Relaxed structures from a DFT study of CH3NCH2 adsorbed on Al-terminated Al3Ta(110) precovered with 8.6 O per nm²

They can include metastable forms and reference structures, such as a clean host or a free molecule. Learned potentials proposed many of the starting structures, and made any amorphous part.

A slab (Al66O12Ta18), relaxed in rev-vdW-DF2 with the first 48 atoms held:
96
Lattice="10.8783 0 0 -2.7196 12.8247 0 0 0 22.5" pbc="T T F"
Al 1.36 2.138 6
Al 4.079 2.138 6
Al 6.799 2.138 6
Al 9.518 2.138 6
Al -1.36 6.412 6
Al 1.36 6.412 6
Al 4.079 6.412 6
Al 6.799 6.412 6
Al -1.36 10.687 6
Al 1.36 10.687 6
Al 4.079 10.687 6
Al 6.799 10.687 6
Al 0 0 7.36
Ta 2.72 0 7.36
Al 5.439 0 7.36
Ta 8.159 0 7.36
Ta 0 4.275 7.36
Al 2.72 4.275 7.36
Ta 5.439 4.275 7.36
Al 8.159 4.275 7.36
Al 0 8.55 7.36
Ta 2.72 8.55 7.36
Al 5.439 8.55 7.36
Ta 8.159 8.55 7.36
Al 1.36 2.138 8.72
Al 4.079 2.138 8.72
Al 6.799 2.138 8.72
Al 9.518 2.138 8.72
Al -1.36 6.412 8.72
Al 1.36 6.412 8.72
Al 4.079 6.412 8.72
Al 6.799 6.412 8.72
Al -1.36 10.687 8.72
Al 1.36 10.687 8.72
Al 4.079 10.687 8.72
Al 6.799 10.687 8.72
Ta 0 0 10.079
Al 2.72 0 10.079
Ta 5.439 0 10.079
Al 8.159 0 10.079
Al 0 4.275 10.079
Ta 2.72 4.275 10.079
Al 5.439 4.275 10.079
Ta 8.159 4.275 10.079
Ta 0 8.55 10.079
Al 2.72 8.55 10.079
Ta 5.439 8.55 10.079
Al 8.159 8.55 10.079
Al 9.508 2.143 11.403
Al -1.359 6.421 11.412
Al 1.362 6.426 11.418
Al 4.065 6.417 11.427
Al 6.796 6.409 11.412
Al 4.084 10.687 11.42
Al 1.352 2.13 11.489
Al 4.107 2.149 11.528
Al 6.801 2.142 11.47
Al -1.336 10.666 11.534
Al 1.36 10.662 11.482
Al 6.794 10.69 11.508
Ta 2.786 0.031 12.775
Ta 8.128 0.068 12.813
Ta -0.031 4.306 12.761
Ta 5.505 4.363 12.775
Al 5.448 8.522 12.835
Ta 8.138 8.515 12.809
Ta 2.728 8.555 12.848
Al 0.007 0.042 12.9
Al 5.439 0.008 12.859
Al 8.183 4.293 12.903
Al -0.018 8.528 12.879
Al 2.719 4.292 12.95
Al 9.615 2.146 14.02
Al 4.157 10.745 14.046
Al -1.348 6.371 14.096
Al 1.217 6.369 14.108
Al 4.087 6.425 14.082
Al 6.963 6.431 14.106
Al 1.499 2.12 14.26
Al 6.706 2.307 14.303
Al 1.285 10.714 14.286
Al 6.974 10.691 14.273
O -2.475 11.827 14.4
O 2.895 3.277 14.483
O 8.168 1.405 14.648
Al 4.042 1.9 14.598
Al -1.403 10.386 14.61
O 2.631 0.785 14.74
O 5.508 5.584 14.706
O 2.787 9.908 14.7
O 0.074 2.953 14.811
O 2.656 7.112 14.806
O 8.034 9.374 14.852
O 5.529 11.414 14.87
O 5.475 2.076 15.488
O 0.055 10.491 15.468

A slab (Al66O12Ta18), relaxed in rev-vdW-DF2 with the first 48 atoms held:
96
Lattice="10.8783 0 0 -2.7196 12.8247 0 0 0 22.5" pbc="T T F"
Al 1.36 2.138 6
Al 4.079 2.138 6
Al 6.799 2.138 6
Al 9.518 2.138 6
Al -1.36 6.412 6
Al 1.36 6.412 6
Al 4.079 6.412 6
Al 6.799 6.412 6
Al -1.36 10.687 6
Al 1.36 10.687 6
Al 4.079 10.687 6
Al 6.799 10.687 6
Al 0 0 7.36
Ta 2.72 0 7.36
Al 5.439 0 7.36
Ta 8.159 0 7.36
Ta 0 4.275 7.36
Al 2.72 4.275 7.36
Ta 5.439 4.275 7.36
Al 8.159 4.275 7.36
Al 0 8.55 7.36
Ta 2.72 8.55 7.36
Al 5.439 8.55 7.36
Ta 8.159 8.55 7.36
Al 1.36 2.138 8.72
Al 4.079 2.138 8.72
Al 6.799 2.138 8.72
Al 9.518 2.138 8.72
Al -1.36 6.412 8.72
Al 1.36 6.412 8.72
Al 4.079 6.412 8.72
Al 6.799 6.412 8.72
Al -1.36 10.687 8.72
Al 1.36 10.687 8.72
Al 4.079 10.687 8.72
Al 6.799 10.687 8.72
Ta 0 0 10.079
Al 2.72 0 10.079
Ta 5.439 0 10.079
Al 8.159 0 10.079
Al 0 4.275 10.079
Ta 2.72 4.275 10.079
Al 5.439 4.275 10.079
Ta 8.159 4.275 10.079
Ta 0 8.55 10.079
Al 2.72 8.55 10.079
Ta 5.439 8.55 10.079
Al 8.159 8.55 10.079
Al 9.524 2.137 11.422
Al 1.339 6.421 11.404
Al -1.349 10.686 11.4
Al 1.37 10.693 11.419
Al 4.085 10.675 11.45
Al 6.78 10.693 11.423
Al 1.349 2.13 11.518
Al 4.1 2.129 11.536
Al 6.797 2.117 11.483
Al 4.044 6.423 11.527
Al 6.801 6.418 11.535
Al 9.51 6.415 11.474
Ta 8.191 8.57 12.69
Ta -0.043 4.337 12.799
Ta 5.481 4.33 12.792
Ta 2.641 8.619 12.821
Ta 0.004 12.799 12.814
Al 2.72 12.823 12.848
Ta 8.179 -0.001 12.853
Al 2.699 4.318 12.889
Al 8.144 4.255 12.857
Al -0.037 8.566 12.89
Al -2.701 12.774 12.861
Al 5.47 8.516 13.046
Al 9.603 2.16 14.048
Al 1.345 6.417 14.017
Al -1.377 10.626 14.07
Al 6.956 10.574 14.106
Al 1.192 10.716 14.104
Al 4.084 10.709 14.104
Al 1.528 2.171 14.264
Al 6.748 2.222 14.304
O 2.96 3.311 14.41
Al 4.136 6.34 14.358
Al 9.294 6.7 14.443
Al 4.036 1.867 14.582
O -0.138 5.705 14.591
Al 6.722 6.446 14.646
O 8.214 1.347 14.704
O 5.44 5.121 14.688
O 5.373 7.615 14.665
O 2.594 0.851 14.829
O 2.643 9.961 14.761
O 5.545 11.378 14.793
O 0.077 2.873 14.872
O 2.674 7.068 14.91
O 5.491 1.96 15.446
O 8.11 6.229 15.608

A slab (Al66O12Ta18), relaxed in rev-vdW-DF2 with the first 48 atoms held:
96
Lattice="10.8783 0 0 -2.7196 12.8247 0 0 0 22.5" pbc="T T F"
Al 1.36 2.138 6
Al 4.079 2.138 6
Al 6.799 2.138 6
Al 9.518 2.138 6
Al -1.36 6.412 6
Al 1.36 6.412 6
Al 4.079 6.412 6
Al 6.799 6.412 6
Al -1.36 10.687 6
Al 1.36 10.687 6
Al 4.079 10.687 6
Al 6.799 10.687 6
Al 0 0 7.36
Ta 2.72 0 7.36
Al 5.439 0 7.36
Ta 8.159 0 7.36
Ta 0 4.275 7.36
Al 2.72 4.275 7.36
Ta 5.439 4.275 7.36
Al 8.159 4.275 7.36
Al 0 8.55 7.36
Ta 2.72 8.55 7.36
Al 5.439 8.55 7.36
Ta 8.159 8.55 7.36
Al 1.36 2.138 8.72
Al 4.079 2.138 8.72
Al 6.799 2.138 8.72
Al 9.518 2.138 8.72
Al -1.36 6.412 8.72
Al 1.36 6.412 8.72
Al 4.079 6.412 8.72
Al 6.799 6.412 8.72
Al -1.36 10.687 8.72
Al 1.36 10.687 8.72
Al 4.079 10.687 8.72
Al 6.799 10.687 8.72
Ta 0 0 10.079
Al 2.72 0 10.079
Ta 5.439 0 10.079
Al 8.159 0 10.079
Al 0 4.275 10.079
Ta 2.72 4.275 10.079
Al 5.439 4.275 10.079
Ta 8.159 4.275 10.079
Ta 0 8.55 10.079
Al 2.72 8.55 10.079
Ta 5.439 8.55 10.079
Al 8.159 8.55 10.079
Al 6.781 2.149 11.431
Al 9.497 2.143 11.434
Al 1.351 6.398 11.438
Al 4.081 6.392 11.431
Al -1.362 10.671 11.431
Al 1.368 10.678 11.429
Al 4.079 10.698 11.421
Al 1.337 2.144 11.474
Al 4.08 2.159 11.466
Al -1.346 6.412 11.47
Al 6.8 6.417 11.527
Al 6.79 10.688 11.532
Ta 8.185 8.527 12.675
Ta -0.048 4.287 12.823
Ta 5.451 4.291 12.802
Al 8.154 4.319 12.844
Al 5.379 8.559 12.832
Ta -0.002 12.813 12.766
Al 2.707 12.803 12.814
Al 8.161 12.771 12.831
Al -0.058 8.591 12.949
Ta 2.7 8.56 12.863
Ta 5.408 12.821 12.851
Al 2.708 4.201 13.058
Al 9.513 2.119 14.069
Al 6.835 2.24 14.054
Al 4.019 6.315 14.055
Al 1.368 6.371 14.055
Al 4.026 10.738 14.058
Al 1.197 10.784 14.113
Al 4.005 1.94 14.233
Al -1.353 10.748 14.197
Al 1.432 1.9 14.266
Al 9.409 6.598 14.39
O 6.468 8.587 14.457
O 2.706 3.106 14.589
Al 6.955 10.352 14.633
O -0.054 5.608 14.691
O 5.52 5.774 14.731
O 5.522 11.333 14.718
O 8.129 1.365 14.823
O 0.038 2.801 14.794
O 5.39 2.864 14.761
Al 6.878 6.838 14.752
O 2.711 7.204 14.816
O 2.623 10.027 14.808
O 8.366 10.773 15.496
O 8.262 6.499 15.675

A slab (Al66O12Ta18), relaxed in rev-vdW-DF2 with the first 48 atoms held:
96
Lattice="10.8783 0 0 -2.7196 12.8247 0 0 0 22.5" pbc="T T F"
Al 1.36 2.138 6
Al 4.079 2.138 6
Al 6.799 2.138 6
Al 9.518 2.138 6
Al -1.36 6.412 6
Al 1.36 6.412 6
Al 4.079 6.412 6
Al 6.799 6.412 6
Al -1.36 10.687 6
Al 1.36 10.687 6
Al 4.079 10.687 6
Al 6.799 10.687 6
Al 0 0 7.36
Ta 2.72 0 7.36
Al 5.439 0 7.36
Ta 8.159 0 7.36
Ta 0 4.275 7.36
Al 2.72 4.275 7.36
Ta 5.439 4.275 7.36
Al 8.159 4.275 7.36
Al 0 8.55 7.36
Ta 2.72 8.55 7.36
Al 5.439 8.55 7.36
Ta 8.159 8.55 7.36
Al 1.36 2.138 8.72
Al 4.079 2.138 8.72
Al 6.799 2.138 8.72
Al 9.518 2.138 8.72
Al -1.36 6.412 8.72
Al 1.36 6.412 8.72
Al 4.079 6.412 8.72
Al 6.799 6.412 8.72
Al -1.36 10.687 8.72
Al 1.36 10.687 8.72
Al 4.079 10.687 8.72
Al 6.799 10.687 8.72
Ta 0 0 10.079
Al 2.72 0 10.079
Ta 5.439 0 10.079
Al 8.159 0 10.079
Al 0 4.275 10.079
Ta 2.72 4.275 10.079
Al 5.439 4.275 10.079
Ta 8.159 4.275 10.079
Ta 0 8.55 10.079
Al 2.72 8.55 10.079
Ta 5.439 8.55 10.079
Al 8.159 8.55 10.079
Al 4.07 2.144 11.444
Al 1.357 6.409 11.438
Al 4.079 6.41 11.421
Al -1.356 10.678 11.438
Al 1.364 10.687 11.431
Al 4.08 10.702 11.425
Al 1.347 2.128 11.451
Al 9.495 2.146 11.453
Al 6.776 2.159 11.451
Al -1.347 6.402 11.472
Al 6.793 6.415 11.527
Al 6.796 10.694 11.547
Ta 8.181 8.524 12.676
Ta 8.124 0.003 12.842
Ta -0.009 4.287 12.841
Al 2.705 4.263 12.839
Ta 5.402 4.302 12.813
Al 8.157 4.307 12.844
Al 5.387 8.581 12.844
Ta 0.008 12.818 12.767
Al 5.422 0.011 12.853
Ta 2.7 8.579 12.852
Al -2.706 12.806 12.854
Al -0.064 8.604 12.973
Al 4.024 6.35 14.05
Al 1.369 2.097 14.129
Al 4.095 2.086 14.109
Al 9.525 2.075 14.136
Al 6.826 2.258 14.12
Al 1.321 6.47 14.066
Al 1.193 10.761 14.112
Al 4.02 10.76 14.057
Al -1.35 10.72 14.201
Al 9.411 6.551 14.369
O 6.461 8.588 14.494
O -0.031 5.583 14.689
O 5.524 5.771 14.692
Al 6.885 6.837 14.738
Al 6.954 10.342 14.661
O 5.526 11.333 14.712
O 2.632 9.976 14.773
O 2.733 1.318 14.872
O 8.113 1.351 14.858
O 0.003 2.853 14.878
O 5.408 2.945 14.853
O 2.711 7.122 14.881
O 8.372 10.779 15.501
O 8.262 6.446 15.651

A slab (Al66C2H5NO12Ta18), relaxed in rev-vdW-DF2 with the first 48 atoms held:
104
Lattice="10.8783 0 0 -2.7196 12.8247 0 0 0 25" pbc="T T F"
Al 1.36 2.138 6
Al 4.079 2.138 6
Al 6.799 2.138 6
Al 9.518 2.138 6
Al -1.36 6.412 6
Al 1.36 6.412 6
Al 4.079 6.412 6
Al 6.799 6.412 6
Al -1.36 10.687 6
Al 1.36 10.687 6
Al 4.079 10.687 6
Al 6.799 10.687 6
Al 0 0 7.36
Ta 2.72 0 7.36
Al 5.439 0 7.36
Ta 8.159 0 7.36
Ta 0 4.275 7.36
Al 2.72 4.275 7.36
Ta 5.439 4.275 7.36
Al 8.159 4.275 7.36
Al 0 8.55 7.36
Ta 2.72 8.55 7.36
Al 5.439 8.55 7.36
Ta 8.159 8.55 7.36
Al 1.36 2.138 8.72
Al 4.079 2.138 8.72
Al 6.799 2.138 8.72
Al 9.518 2.138 8.72
Al -1.36 6.412 8.72
Al 1.36 6.412 8.72
Al 4.079 6.412 8.72
Al 6.799 6.412 8.72
Al -1.36 10.687 8.72
Al 1.36 10.687 8.72
Al 4.079 10.687 8.72
Al 6.799 10.687 8.72
Ta 0 0 10.079
Al 2.72 0 10.079
Ta 5.439 0 10.079
Al 8.159 0 10.079
Al 0 4.275 10.079
Ta 2.72 4.275 10.079
Al 5.439 4.275 10.079
Ta 8.159 4.275 10.079
Ta 0 8.55 10.079
Al 2.72 8.55 10.079
Ta 5.439 8.55 10.079
Al 8.159 8.55 10.079
Al 1.346 2.133 11.423
Al -1.347 6.42 11.411
Al 1.352 10.707 11.425
Al 4.098 10.685 11.417
Al 4.086 2.116 11.483
Al 6.804 2.106 11.486
Al 9.523 2.136 11.538
Al 1.363 6.402 11.477
Al 4.055 6.404 11.52
Al 6.807 6.413 11.517
Al -1.355 10.72 11.462
Al 6.809 10.709 11.453
Ta 2.705 0.028 12.838
Al 5.449 0.002 12.843
Ta -0.005 4.33 12.81
Ta 5.448 4.261 12.773
Al 8.142 4.269 12.838
Ta 2.641 8.612 12.772
Ta 8.199 8.633 12.76
Al -2.708 12.781 12.774
Ta 5.466 12.822 12.83
Al 2.728 4.303 12.862
Al -0.024 8.562 12.896
Al 5.452 8.555 12.91
Al 1.298 2.254 14.042
Al 9.378 6.399 14.041
Al 4.025 10.717 14.032
Al 1.38 10.735 14.06
Al 4.17 2.23 14.314
Al 6.861 2.237 14.3
Al 6.621 6.421 14.275
Al 1.418 6.532 14.287
Al 6.867 10.53 14.323
Al -1.478 10.675 14.308
O 5.177 7.562 14.431
O -0.051 5.622 14.644
Al 4.113 6.108 14.597
O 8.202 1.203 14.686
O 2.677 1.387 14.677
O 2.704 9.787 14.747
O 5.552 5.094 14.841
O 5.412 11.371 14.806
O 0.007 11.465 14.801
O -0.154 2.536 14.928
O 8.067 7.125 14.93
Al 9.883 1.004 15.078
O 5.516 1.897 15.324
O 2.655 6.271 15.456
N 8.103 11.066 15.715
C 7.909 12.428 16.301
H 8.416 9.045 16.362
H -2.009 12.78 16.721
C 8.284 10.051 16.794
H 7.206 12.331 17.151
H -1.714 10.303 17.408
H 7.398 10.03 17.451

A slab (Al66C2H5NO12Ta18), relaxed in rev-vdW-DF2 with the first 48 atoms held:
104
Lattice="10.8783 0 0 -2.7196 12.8247 0 0 0 25" pbc="T T F"
Al 1.36 2.138 6
Al 4.079 2.138 6
Al 6.799 2.138 6
Al 9.518 2.138 6
Al -1.36 6.412 6
Al 1.36 6.412 6
Al 4.079 6.412 6
Al 6.799 6.412 6
Al -1.36 10.687 6
Al 1.36 10.687 6
Al 4.079 10.687 6
Al 6.799 10.687 6
Al 0 0 7.36
Ta 2.72 0 7.36
Al 5.439 0 7.36
Ta 8.159 0 7.36
Ta 0 4.275 7.36
Al 2.72 4.275 7.36
Ta 5.439 4.275 7.36
Al 8.159 4.275 7.36
Al 0 8.55 7.36
Ta 2.72 8.55 7.36
Al 5.439 8.55 7.36
Ta 8.159 8.55 7.36
Al 1.36 2.138 8.72
Al 4.079 2.138 8.72
Al 6.799 2.138 8.72
Al 9.518 2.138 8.72
Al -1.36 6.412 8.72
Al 1.36 6.412 8.72
Al 4.079 6.412 8.72
Al 6.799 6.412 8.72
Al -1.36 10.687 8.72
Al 1.36 10.687 8.72
Al 4.079 10.687 8.72
Al 6.799 10.687 8.72
Ta 0 0 10.079
Al 2.72 0 10.079
Ta 5.439 0 10.079
Al 8.159 0 10.079
Al 0 4.275 10.079
Ta 2.72 4.275 10.079
Al 5.439 4.275 10.079
Ta 8.159 4.275 10.079
Ta 0 8.55 10.079
Al 2.72 8.55 10.079
Ta 5.439 8.55 10.079
Al 8.159 8.55 10.079
Al 6.786 2.167 11.435
Al 4.09 6.415 11.445
Al 6.79 10.674 11.446
Al 1.363 2.158 11.456
Al 4.07 2.166 11.475
Al 9.519 2.153 11.479
Al 1.355 6.396 11.454
Al 6.813 6.421 11.487
Al 4.065 10.642 11.452
Al -1.375 10.688 11.454
Al 1.376 10.687 11.511
Al -1.356 6.425 11.575
Ta 8.09 8.616 12.745
Al 0.028 0.022 12.793
Ta 8.155 0.028 12.766
Ta 0 4.239 12.835
Al 2.707 4.279 12.823
Ta 5.447 4.272 12.845
Al 8.159 4.283 12.776
Ta 2.724 8.487 12.785
Ta 0.009 12.823 12.781
Al 5.449 0.058 12.87
Al -0.011 8.554 12.89
Al 5.42 8.623 13.183
Al 4.048 6.357 14.099
Al 1.139 6.471 14.108
Al 1.425 2.148 14.222
Al 6.982 2.232 14.175
Al 6.913 6.586 14.233
Al -1.304 10.807 14.241
Al 4.07 10.829 14.151
Al 6.653 10.96 14.245
Al 4.01 1.995 14.35
Al 1.184 10.678 14.299
O -0.137 9.453 14.48
Al 9.375 1.543 14.595
O -0.184 2.692 14.612
O 8.08 9.968 14.566
O 5.446 2.917 14.67
O 5.508 5.641 14.737
O 5.407 9.782 14.699
O 0.055 5.327 14.838
O 2.626 7.05 14.815
O 2.676 9.968 14.757
O -0.003 11.927 14.81
Al 9.23 5.07 15.185
O 8.34 6.564 15.181
O 2.678 2.287 15.397
N 8.132 2.342 15.816
H 7.243 0.495 16.418
C 8.466 3.677 16.4
C 7.483 1.484 16.841
H 7.534 4.112 16.811
H 6.555 1.957 17.203
H 9.142 3.518 17.262
H 8.157 1.34 17.701

A slab (Al66C2H5NO12Ta18), relaxed in rev-vdW-DF2 with the first 48 atoms held:
104
Lattice="10.8783 0 0 -2.7196 12.8247 0 0 0 25" pbc="T T F"
Al 1.36 2.138 6
Al 4.079 2.138 6
Al 6.799 2.138 6
Al 9.518 2.138 6
Al -1.36 6.412 6
Al 1.36 6.412 6
Al 4.079 6.412 6
Al 6.799 6.412 6
Al -1.36 10.687 6
Al 1.36 10.687 6
Al 4.079 10.687 6
Al 6.799 10.687 6
Al 0 0 7.36
Ta 2.72 0 7.36
Al 5.439 0 7.36
Ta 8.159 0 7.36
Ta 0 4.275 7.36
Al 2.72 4.275 7.36
Ta 5.439 4.275 7.36
Al 8.159 4.275 7.36
Al 0 8.55 7.36
Ta 2.72 8.55 7.36
Al 5.439 8.55 7.36
Ta 8.159 8.55 7.36
Al 1.36 2.138 8.72
Al 4.079 2.138 8.72
Al 6.799 2.138 8.72
Al 9.518 2.138 8.72
Al -1.36 6.412 8.72
Al 1.36 6.412 8.72
Al 4.079 6.412 8.72
Al 6.799 6.412 8.72
Al -1.36 10.687 8.72
Al 1.36 10.687 8.72
Al 4.079 10.687 8.72
Al 6.799 10.687 8.72
Ta 0 0 10.079
Al 2.72 0 10.079
Ta 5.439 0 10.079
Al 8.159 0 10.079
Al 0 4.275 10.079
Ta 2.72 4.275 10.079
Al 5.439 4.275 10.079
Ta 8.159 4.275 10.079
Ta 0 8.55 10.079
Al 2.72 8.55 10.079
Ta 5.439 8.55 10.079
Al 8.159 8.55 10.079
Al -1.349 6.413 11.415
Al -1.354 10.69 11.419
Al 1.365 10.694 11.42
Al 4.093 10.684 11.416
Al 6.796 10.702 11.45
Al 1.357 2.145 11.509
Al 4.112 2.129 11.517
Al 6.814 2.104 11.485
Al 9.531 2.135 11.53
Al 1.346 6.415 11.466
Al 4.043 6.41 11.542
Al 6.804 6.416 11.519
Ta 8.176 8.615 12.744
Al 5.452 0.021 12.842
Ta -0.028 4.321 12.795
Ta 5.515 4.306 12.804
Ta 2.627 8.641 12.768
Al -2.684 12.741 12.751
Ta 0.021 12.811 12.803
Ta 5.472 12.814 12.846
Al 8.156 4.213 12.855
Al 2.705 4.353 12.873
Al -0.045 8.566 12.932
Al 5.434 8.57 12.947
Al 9.376 6.38 14.049
Al 4.02 10.728 14.036
Al 1.204 10.717 14.102
Al 1.563 2.347 14.222
Al 1.397 6.482 14.233
Al -1.37 10.742 14.204
Al 6.87 2.182 14.278
Al 6.643 6.475 14.294
Al 6.949 10.536 14.326
O 3.095 3.376 14.405
Al 4.079 1.86 14.54
O 5.23 7.606 14.512
Al 4.09 6.215 14.573
O 8.265 1.219 14.698
O 5.503 5.112 14.735
O -0.066 5.596 14.658
O 2.645 9.844 14.699
O 2.563 0.943 14.767
O -0.027 2.585 14.848
O 5.452 11.321 14.802
Al 9.972 1.066 15.006
O 8.099 7.09 14.996
O 5.561 1.914 15.373
O 2.639 6.444 15.427
N 8.238 11.121 15.675
C 7.996 12.488 16.247
H 8.551 9.112 16.347
H 0.77 0.031 16.712
C 8.424 10.123 16.767
H 7.255 12.375 17.063
H 7.545 10.115 17.434
H -1.567 10.377 17.371

A slab (Al66C2H5NO12Ta18), relaxed in rev-vdW-DF2 with the first 48 atoms held:
104
Lattice="10.8783 0 0 -2.7196 12.8247 0 0 0 25" pbc="T T F"
Al 1.36 2.138 6
Al 4.079 2.138 6
Al 6.799 2.138 6
Al 9.518 2.138 6
Al -1.36 6.412 6
Al 1.36 6.412 6
Al 4.079 6.412 6
Al 6.799 6.412 6
Al -1.36 10.687 6
Al 1.36 10.687 6
Al 4.079 10.687 6
Al 6.799 10.687 6
Al 0 0 7.36
Ta 2.72 0 7.36
Al 5.439 0 7.36
Ta 8.159 0 7.36
Ta 0 4.275 7.36
Al 2.72 4.275 7.36
Ta 5.439 4.275 7.36
Al 8.159 4.275 7.36
Al 0 8.55 7.36
Ta 2.72 8.55 7.36
Al 5.439 8.55 7.36
Ta 8.159 8.55 7.36
Al 1.36 2.138 8.72
Al 4.079 2.138 8.72
Al 6.799 2.138 8.72
Al 9.518 2.138 8.72
Al -1.36 6.412 8.72
Al 1.36 6.412 8.72
Al 4.079 6.412 8.72
Al 6.799 6.412 8.72
Al -1.36 10.687 8.72
Al 1.36 10.687 8.72
Al 4.079 10.687 8.72
Al 6.799 10.687 8.72
Ta 0 0 10.079
Al 2.72 0 10.079
Ta 5.439 0 10.079
Al 8.159 0 10.079
Al 0 4.275 10.079
Ta 2.72 4.275 10.079
Al 5.439 4.275 10.079
Ta 8.159 4.275 10.079
Ta 0 8.55 10.079
Al 2.72 8.55 10.079
Ta 5.439 8.55 10.079
Al 8.159 8.55 10.079
Al 9.521 2.139 11.418
Al 1.338 6.425 11.402
Al -1.36 10.685 11.402
Al 1.371 10.693 11.416
Al 4.087 10.681 11.441
Al 6.789 10.691 11.446
Al 1.351 2.137 11.505
Al 4.1 2.119 11.523
Al 6.796 2.115 11.477
Al 4.052 6.418 11.526
Al 9.509 6.421 11.476
Al 6.801 6.423 11.56
Al 5.442 0.01 12.836
Ta -0.044 4.338 12.8
Ta 5.463 4.294 12.771
Ta 2.668 8.606 12.824
Ta 8.211 8.587 12.782
Al -2.696 12.82 12.803
Ta 0.01 12.802 12.788
Ta 8.175 0.01 12.851
Al 8.133 4.246 12.852
Al 2.692 4.312 12.883
Al -0.016 8.577 12.891
Al 5.479 8.504 13.093
Al 9.591 2.195 14.049
Al 1.371 6.423 14.005
Al -1.302 10.739 14.063
Al 1.234 10.738 14.088
Al 4.07 10.689 14.081
Al 6.921 10.672 14.142
Al 1.531 2.143 14.259
Al 6.735 2.204 14.306
Al 4.137 6.313 14.344
Al 9.297 6.554 14.312
O 2.962 3.285 14.387
Al 4.029 1.835 14.594
O -0.081 5.693 14.615
Al 6.702 6.231 14.56
O 8.221 1.362 14.71
O 5.348 5.013 14.703
O 5.448 7.51 14.658
O 2.645 9.968 14.794
O 5.476 11.447 14.774
O 2.585 0.833 14.862
O 0.088 2.858 14.873
O 2.703 7.119 14.871
C 8.281 8.924 15.263
N 8.296 10.424 15.444
O 5.486 1.923 15.454
O 8.126 5.974 15.45
H -1.711 8.523 15.802
H 7.407 8.505 15.788
C 8.318 10.923 16.828
H -2.545 12.022 16.821
H -1.661 10.56 17.353
H 7.425 10.584 17.376

A slab (Al66O12Ta18), relaxed in rev-vdW-DF2 with the first 48 atoms held:
96
Lattice="10.8783 0 0 -2.7196 12.8247 0 0 0 25" pbc="T T F"
Al 1.36 2.138 6
Al 4.079 2.138 6
Al 6.799 2.138 6
Al 9.518 2.138 6
Al -1.36 6.412 6
Al 1.36 6.412 6
Al 4.079 6.412 6
Al 6.799 6.412 6
Al -1.36 10.687 6
Al 1.36 10.687 6
Al 4.079 10.687 6
Al 6.799 10.687 6
Al 0 0 7.36
Ta 2.72 0 7.36
Al 5.439 0 7.36
Ta 8.159 0 7.36
Ta 0 4.275 7.36
Al 2.72 4.275 7.36
Ta 5.439 4.275 7.36
Al 8.159 4.275 7.36
Al 0 8.55 7.36
Ta 2.72 8.55 7.36
Al 5.439 8.55 7.36
Ta 8.159 8.55 7.36
Al 1.36 2.138 8.72
Al 4.079 2.138 8.72
Al 6.799 2.138 8.72
Al 9.518 2.138 8.72
Al -1.36 6.412 8.72
Al 1.36 6.412 8.72
Al 4.079 6.412 8.72
Al 6.799 6.412 8.72
Al -1.36 10.687 8.72
Al 1.36 10.687 8.72
Al 4.079 10.687 8.72
Al 6.799 10.687 8.72
Ta 0 0 10.079
Al 2.72 0 10.079
Ta 5.439 0 10.079
Al 8.159 0 10.079
Al 0 4.275 10.079
Ta 2.72 4.275 10.079
Al 5.439 4.275 10.079
Ta 8.159 4.275 10.079
Ta 0 8.55 10.079
Al 2.72 8.55 10.079
Ta 5.439 8.55 10.079
Al 8.159 8.55 10.079
Al 9.515 2.135 11.419
Al 9.514 6.421 11.409
Al -1.354 10.691 11.409
Al 1.372 10.695 11.416
Al 4.097 10.691 11.43
Al 6.802 10.698 11.418
Al 1.351 2.137 11.509
Al 4.101 2.124 11.513
Al 6.799 2.108 11.481
Al 1.343 6.419 11.465
Al 4.032 6.412 11.539
Al 6.788 6.417 11.488
Ta 8.194 0.001 12.846
Ta -0.055 4.332 12.808
Ta 5.502 4.299 12.786
Ta 8.179 8.572 12.754
Ta 2.641 8.657 12.775
Ta 0.012 12.805 12.808
Al 5.443 0.004 12.853
Al 8.147 4.25 12.851
Al 2.7 4.36 12.886
Al -0.029 8.569 12.908
Al 5.428 8.583 12.937
Al -2.683 12.774 12.866
Al 9.645 2.112 14.032
Al 9.412 6.465 14.027
Al 6.945 10.62 14.107
Al -1.371 10.656 14.097
Al 1.189 10.706 14.109
Al 4.069 10.735 14.087
Al 1.563 2.189 14.244
Al 1.4 6.489 14.238
Al 6.749 2.217 14.315
Al 6.623 6.415 14.278
O 3.018 3.317 14.377
O 5.234 7.572 14.467
Al 4.062 1.856 14.607
Al 4.086 6.191 14.568
O 8.228 1.365 14.701
O -0.082 5.657 14.683
O 2.654 9.873 14.699
O 2.607 0.866 14.835
O 0.099 2.882 14.839
O 5.486 5.08 14.763
O 8.058 7.193 14.848
O 5.521 11.386 14.807
O 2.649 6.494 15.421
O 5.512 1.938 15.479
